Computed values

r²SCAN predicts that a neutral N vacancy (next to 1 Al, 1 Ga and 2 Sc) in Sc2GaAl3N6 (space group Cm) (36-atom cell, from the pure elements) (remark: doubtful: it includes the strain energy of another functional's geometry) has an E_form of 3.90 eV.

LDA predicts that a neutral vacant Si site (VSi) (site 2 of 2) in trigonal Ge₃Si₂Sn (space group No. 156) (24-atom cell, from the pure elements) (remark: doubtful: it includes the strain energy of another functional's geometry) has an E_form of 2.31 eV.

PBEsol predicts that a neutral vacant Ge site (VGe) in wurtzite Si₀.₅Ge₀.₅ (space group No. 186) (36-atom cell, Ge-rich) (remark: doubtful: it includes the strain energy of another functional's geometry) has an E_form of 3.15 eV.

PET-OMat-S+D3(BJ) (machine-learned potential) gives a neutral Se-on-Mo antisite (SeMo) (site 1 of 4) in monoclinic ordered MoS₀.₂₅Se₁.₇₅ (space group No. 6) (24-atom cell, from the pure elements) an E_form of 4.78 eV.

MACE-MPA-0 (machine-learned potential) predicts that a neutral vacant Te site (VTe) (site 4 of 6) in monoclinic BiSb₃Te₆ (space group No. 8) (30-atom cell, from the pure elements) (remark: doubtful: it includes the strain energy of another functional's geometry) has an E_form of 0.57 eV.

PET-OMat-S (machine-learned potential) predicts that a neutral vacant Ag site (VAg) in rocksalt silver chloride (space group No. 225) (32-atom cell, Ag-rich) has an E_form of 0.08 eV.

revPBE predicts that a neutral Zr-on-Ta antisite (ZrTa) (site 3 of 3) in triclinic C₇Ta₅Zr₂ (space group No. 2) (28-atom cell, from the pure elements) (remark: doubtful: it includes the strain energy of another functional's geometry) has an E_form of -0.35 eV.

SevenNet-l3i5 (machine-learned potential) predicts that a neutral vacant Zn site (VZn) in rhombohedral ordered Mg₀.₅Zn₀.₅O (space group No. 166) (28-atom cell, from the pure elements) has an E_form of 4.20 eV.